Simulation summary

CuGeP2 (space group I-42d) by PBEsol => spectral reflectance at 589 nm 25.50 %, optical constant n at 589 nm 2.622, k (589 nm) 0.979, optical constant n at 193 nm 1.507, k (193 nm) 2.430
1T-PdSe₂ (space group P3̄m1) by TM => spectral reflectance at 589 nm 70.69 %, optical constant n at 589 nm 2.700, k (589 nm) 4.812, optical constant n at 193 nm 1.680, k (193 nm) 0.935
WSn2O6 (space group P42/mnm) by HLE17 (remark: doubtful) => spectral reflectance at 589 nm 22.47 %, k (589 nm) 1.193
CsAgBr₂Cl (space group I4/mmm) by PBEsol (remark: doubtful: two programs disagree under PBEsol) => spectral reflectance at 589 nm 21.45 %
ZrAu5Ag2 (space group I4/mmm), on the lattice of ZrPd5Ag2 by r2SCAN => spectral reflectance at 589 nm 53.70 %, optical constant n at 589 nm 3.216, k (589 nm) 3.163, optical constant n at 193 nm 1.280, k (193 nm) 1.774
Sc₂Zn (space group I4/mmm) by r2SCAN => spectral reflectance at 589 nm 50.01 %, optical constant n at 589 nm 2.181, k (589 nm) 2.708, optical constant n at 193 nm 1.348, k (193 nm) 2.282
Hf₄AlC₂As (space group P6̄m2) by rMGGAC => spectral reflectance at 589 nm 46.65 %, optical constant n at 589 nm 3.000, k (589 nm) 2.548, optical constant n at 193 nm 1.951, k (193 nm) 1.661
CuAlSe₂ (space group R3m) by GAM => spectral reflectance at 589 nm 24.89 %, optical constant n at 589 nm 2.909, k (589 nm) 0.461, optical constant n at 193 nm 2.143, k (193 nm) 2.106; vs measured: CuAlSe2 (chalcopyrite, I-42d): refractive index 2.6